[MACE-MPA-0 (machine-learned potential)] ordered Rb0.5Na0.5Ta2O6 in F-43m (remark: doubtful: the cell and its end members may not have kept one structure): energy of mixing from RbTa2O6 and NaTa2O6 in the Fd-3m structure = 2.897 meV/atom